## Au6ScZn in P4/mmm, no. 123
DFT-PBEsol results
density: 15.83 g/cm3
mean nearest-neighbour (NN) spacing: 2.873 Å
lattice constant a: 5.783 Å
length of lattice vector c: 4.054 Å
average distance from the Sc site to its 12 nearest neighbors: 2.891 Å

## Ti2BiSb3 in Fmm2, -0.5% biaxial strain in the (001) plane
r²SCAN+rVV10 results
average DOS within approximately ±0.2 eV of the Fermi level: 0.315 states/eV per atom